We ran GGA-PBEsol on arsenic substituting for silicon (As_Si) (site 4 of 4) in Ni3IrSi4 [Pm, #6] (1 out of 16) and found that its a-axis lattice constant is 5.211 angstrom, its b lattice parameter is 3.357 angstrom, its unit-cell parameter c is 5.754 angstrom, its mean dopant-site bond length (CN = 8) is 2.490 angstrom and its relative change in mean atomic volume is 0.827 %.
We ran r2SCAN meta-GGA on HfTeSe [P3m1, #156] (remark: doubtful: it includes the strain energy of another functional's geometry) and found that its formation energy referenced to the P-3m1 phases of HfSe2 and HfTe2 is 7.285 meV atom⁻¹.
When PtNiGeSi [Pmc2_1, #26] is calculated with GGA-PBE, the heat of formation is -0.45 eV per atom.
When the (11-20) face of wurtzite SiGe (hydrogen-terminated film, 7.9 Å thick) is calculated with GGA-PBE, the valence band maximum below the vacuum level is 4.81 eV.